Simulation summary

Calculations on La3ScO (Pm-3m) with r2SCAN+rVV10 yield a nearest neighbours (La–O) of 2.55 Å and a nearest neighbours (La–Sc) of 3.61 Å.

With r2SCAN+rVV10, we obtain for C32H32N2 (P-1) an elastic constant (C24) of 4.2 GPa, an elastic constant (C25) of -2.9 GPa, an elastic constant (C26) of 1.0 GPa, an elastic constant (C34) of 1.6 GPa, an elastic constant (C35) of 0.7 GPa and an elastic constant (C36) of 0.1 GPa.